First-principles data

crystal  space group  system  functional  remark  result
nitrided SiO2/Si(110)  -  Si atom (bonded to 3 Si at 2.34 to 2.37 Å; 0.0 Å from the defect's centre; 0.4 Å into the Si from the interface) at a Si dangling bond (backed by three Si, a centre of the Pb family) (charge -1; 0.4 Å into the Si from the interface) in a stack  r2SCAN ΔSCF on HSE06 geometries  atoms' shifts narrowly missed their lab check; one small model of the interface; the frozen core made Si's shifts 12% too large in test molecules  Si 2p core-level shift relative to the mean binding energy inside defect-free Si -1.55 eV
reactant complex of the gas-phase protolysis MoH2Cp2 + HCOOH → MoH2(HCOO)Cp + CpH  -  singlet  ωB97X-D3(BJ)  -  d(Mo–C) for the bond broken by the reaction 2.23 angstrom; Mayer bond order of the Mo–C bond broken in the reaction 2.46; d(H–O) for the bond broken by the reaction 0.99 angstrom; Mayer bond order of the H–O bond broken in the reaction 0.89; Mo-O internuclear distance for the bond formed in going from reactants to products 3.66 angstrom; Mayer bond order for the molybdenum–oxygen bond established in the course of the reaction 0.00
clean (0001) facet of α-phase Al2O3  -  reaction HfCl4 → HfCl3* + Cl* (dissociative adsorption), 1.37 nm² cell  r2SCAN+rVV10  -  ZPE shift of the forward reaction barrier, from the adsorbed state -0.02 eV; ZPE correction to the apparent activation barrier, measured from the separated reactants 0.02 eV; ΔE_ZPE of adsorption, prior to reaction 0.04 eV; zero-point vibrational energy (ZPVE) correction to the reaction energy of the product relative to the separated reactants 0.02 eV
CuHfSi2  P4/nmm  r2SCAN structure  r2SCAN+SOC  -  (ρ₀λ)_a, constant mean free path 13.1 ×10⁻¹⁶ Ω m²; resistivity–mean free path product for transport along c, constant-λ approximation 20.6 ×10⁻¹⁶ Ω m²; ρ×λ figure of merit (constant mean free path, from the isotropic average of the conductivity tensor) 14.9 ×10⁻¹⁶ Ω m²
gas-phase reaction Zn(NMe2)2 + NH3 → Zn(NH2)(NMe2) + HNMe2  -  -  PBE0-D3(BJ)  not checked against measurements  reaction enthalpy change, ΔH_rxn (298 K) -7.4 kJ mol⁻¹; ΔrS(298 K, 1 bar) 31 J/(mol K)
quartz (SiO2)  P3221  phosphorus dopant on a silicon site paired with a boron dopant on a silicon site, in its lowest form at each charge  DFT (r2SCAN)  not checked against measurements  lowest principal elastic dipole moment at charge 0 (positive sign: defect expands the lattice) -6.9 eV; P2 (q = 0), elastic dipole tensor eigenvalue with P1 ≤ P2 ≤ P3 (positive for expansion) -4.0 eV; P1 in the 0 charge state (elastic dipole principal values ordered P1 ≥ P2 ≥ P3, positive for dilatation of the crystal) 0.9 eV
In-Ga-Zn oxide (amorphous, 1:1:2 metal atomic ratio)  -  O atom (bonded to 1 Ga and 3 Zn; 3.04 Å from the defect) at interstitial H (charge -1; as a hydroxyl; nearest metals Zn at 2.5 Å, Zn at 2.5 Å, Zn at 2.6 Å, Ga at 2.7 Å and In at 2.8 Å)  LAK on r2SCAN geometries  such values missed their lab check; a learned potential made the glass; metals trap two of the electrons, and in HSE06 such forms are almost never as stable as charge +1; includes a lasting rearrangement of the glass  nuclear quadrupole coupling constant C_Q of ¹⁷O -1.60 MHz
an extra Be atom in amorphous Si3N4  -  charge 0, mean over cells' lowest sites  HSE06 on r2SCAN geometries  not checked against measurements; a learned potential made the glass; the guest binds to a flaw of the glass in some cells  insertion energy relative to an isolated Be atom -4.26 eV
elementary step CH3C(CH2)CH2* → CH3C(CH)CH2* + H* on the N-terminated (10-11) surface of ε-phase TaN  -  -  harmonic transition-state theory on optB88-vdW//rev-vdW-DF2  the same calculation in rev-vdW-DF2 missed its lab check on barriers  log10(k1/s⁻¹), forward step, T = 200 °C 6.2; log10(k1/s⁻¹), forward step, T = 300 °C 7.6; log10(k1/s⁻¹), forward step, T = 400 °C 8.6; log10 of the reverse rate constant in s⁻¹ at 300 °C, per site at unit coverages 0.3
beta-Si3N4  P63/m  carbon dopant on a silicon site paired with a carbon dopant on a silicon site, charge -4, C1 but nearly Cs symmetry, local vibrational mode: the highest of 5 found about its light atoms, an asymmetric N-C-C stretch  DFT (r2SCAN)  the structure may be metastable in r2SCAN; further local modes may be missing  Δω_harm (¹²C→¹³C at both defect C atoms) -64.4 cm^-1; Δω_harm (¹⁴N → ¹⁵N at an N site 1.19 Å from the defect C) -19.0 cm^-1
initially bare (-111)-oriented monoclinic ZrO2 with 0.8 × 10¹⁴ S atoms/cm² incorporated in place of O  -  1.33 nm² cell  r2SCAN+rVV10  -  back-bond scission count per cell 0.0
HfO2(-111) (monoclinic, fluorinated surface, 18.3 F/nm²)  -  ligand transfer F* + HI → I* + HF, which hands I to a top Hf atom (originally bonded to 5 F and 3 O), 1.31 nm² cell  HSE06-D3(BJ)//r2SCAN+rVV10  not checked against measurements; the starting site has a lower form; the surface is metastable, as it has a lower form  ΔE_ads before reaction (negative if bound) -0.46 eV; overall reaction energy, separated reactants to separated products 0.38 eV; ΔE from separated reactants to adsorbed products, prior to desorption 0.07 eV; desorption energy (E_des) of the gas-phase product 0.31 eV
clean (110)-oriented NiAl surface  -  O atom (bonded to 2 Al and Ni of the surface) of reacted N2O (split into N2 (on Ni) and O (on Al and Ni)), coverage 1.08 per nm²  PBEsol ΔSCF on r2SCAN+rVV10 geometries  not checked against measurements; other products may be lower  chemical shift of the oxygen 1s binding energy relative to oxygen bonded to nitrogen in N2O vapour, corrected by adding the work function of the adsorbate-free surface -7.02 eV
In-Ga-Zn oxide (amorphous, 1:2:1 metal atomic ratio)  -  O atom (neighbours Ga at 1.85 Å (which has 4 O), Ga at 1.86 Å (4 O), Ga at 1.88 Å (5 O); 2.97 Å from the defect) at an O vacancy holding one H (charge +1; as H on metal; the missing O was bonded to 3 Ga; nearest metals Ga at 1.9 Å, Ga at 2.3 Å, Ga at 2.3 Å, Zn at 2.5 Å and Ga at 3.4 Å)  HSE06 ΔSCF on r2SCAN geometries  not checked against measurements; a learned potential made the glass; without the cell's charged background, about 0.2 eV higher per unit of positive charge  O 1s core-level shift (CLS) from the mean O binding energy in the pristine film 0.37 eV
orthorhombic antipolar ZrO2 (space group No. 61, Pbca) containing nickel on 3.12% of its cation sites and charge-balancing oxygen vacancies on 1.56% of its O sites  -  stress-free, one quasi-random Zr31NiO63 cell  r2SCAN+rVV10  not checked against measurements  energy above the polar orthorhombic phase (Pca2_1) -5.6 meV per formula unit
aqueous-phase Si–N bond breaking by H3PO4 in silicon nitride modeled by the Si(NHSiH3)F2-NHSiH3 cluster  -  3 further explicit waters, etchant at 1 mol/L, associative path  PBE0-D3(BJ)/SMD//B3LYP-D4  this method missed its lab check; ωB97M-V's Si-N barriers are far below those from measured etch rates  maximum Gibbs energy rise from the reactants or any minimum to a later transition state at 25 °C 34.3 kJ mol⁻¹; log10 of the Eyring rate constant per bond (s⁻¹) at 25 °C and 1 M etchant 6.8
non-crystalline InGaZnO4 formed by cooling at 3 kelvin per picosecond  -  O atom (neighbours In at 2.08 Å (which has 5 O), In at 2.12 Å (5 O), In at 2.17 Å (6 O); 2.54 Å from the defect) at an O vacancy holding two H (charge 0; as two H on metals; the missing O was bonded to 1 In, 1 Ga and 2 Zn; nearest metals Ga at 1.9 Å, Zn at 2.2 Å, In at 2.4 Å, Zn at 2.5 Å and Ga at 3.5 Å)  DFT (r2SCAN)  such values missed their lab check; a learned potential made the glass  nuclear quadrupole coupling constant C_Q of ¹⁷O 5.56 MHz; ηQ 0.18
gas-phase dissociative electron attachment e⁻ + Cu(acac)(PF3) → Cu(acac) + PF3⁻  -  acac: acetylacetonato  ωB97M-V//ωB97X-D3(BJ)  not checked against measurements  thermodynamic energy threshold E_thr at 0 K 1.68 eV
Si0.5Ge0.5(100)-(2×1) surface with one H on each dimer atom, after I has replaced 1.6 H per nm²  -  reaction H(surface) + 1/2 I2(g) → I(surface) + 1/2 H2(g), 1.23 nm² cell  rev-vdW-DF2//r2SCAN+rVV10  r2SCAN+rVV10 missed its lab check on metals; one random arrangement of the alloy  average ΔE of reaction over the coverage range from zero to the present coverage -1.03 eV
zircon-type HfSiO4  -  fluorine dopant on an oxygen site, charge 0, spin 1/2, about Cs symmetry, nucleus: Si with 4 O at 1.64 to 1.66 Å and 1 Si at 2.66 Å, 2.66 Å from the atom with the most spin  DD-PBE0 on HSE06 geometries  this charge is never the stable one; the isotropic part lacks core polarization  isotropic ²⁹Si hyperfine parameter A_iso 1.04 MHz; silicon-29 dipolar hyperfine coupling constant (A∥ − A_iso)/2 -7.32 MHz
Ge–O bond cleavage in GeF3-OSiH3 (a cluster model of SiGe oxide) by HF and H3O⁺ in aqueous solution  -  3 further explicit waters, etchant at 1 mol/L, its parts already together, associative path  r2SCAN-D4/SMD//B3LYP-D4  this method missed its lab check  G(reactant complex) − G(separated reactants) at 25 °C 40.0 kJ mol⁻¹; Gibbs energy change from the separated reactants to the first intermediate (adduct) at 25 °C -6.8 kJ mol⁻¹; Gibbs free energy of TS2 (Ge–O bond formation with H transfer) relative to the separated reactants at 25 °C 1.8 kJ mol⁻¹; ΔG(IM2) relative to isolated reactants (adduct, T = 25 °C) -23.7 kJ mol⁻¹; G(INT3, adduct) − G(separated reactants) at 25 °C -25.1 kJ mol⁻¹; relative Gibbs energy of the post-reaction complex (25 °C, separated reactants as zero) -19.1 kJ mol⁻¹
Ru(0001) with adsorbed BOC(CF3)(CHC(CF3)(O))  -  -  r2SCAN+rVV10//rev-vdW-DF2  the same calculation in rev-vdW-DF2 missed its lab check  ΔEf (references: BH3(g), H2O(g), CH4(g), HF(g), H2(g)) 6.20 eV
AlAg2Li  Fm-3m  -  TASK  not checked against measurements  ballistic conductance per unit area across the (001) plane 0.847 ×10¹⁵ S/m²; ballistic conductance per unit area across the (110) plane 0.840 ×10¹⁵ S/m²; ballistic conductance per unit area across the (111) plane 0.870 ×10¹⁵ S/m²; direction-averaged specific Sharvin conductance 0.853 ×10¹⁵ S/m²
erbium-doped Hf0.5Zr0.5O2 in the polar Pca2_1 phase, Er on 12.5% of cation sites with compensating V_O on 3.12% of O sites  -  stress-free, one quasi-random Hf14Zr14Er4O62 cell  r2SCAN+rVV10  -  ECN(Er) 6.8; mean bond distance of Er to its bonded neighbours 2.278 angstrom; ECN(Hf) 6.5; mean bond distance of Hf to its bonded neighbours 2.121 angstrom; ECN(Zr) 6.6; mean bond distance of Zr to its bonded neighbours 2.142 angstrom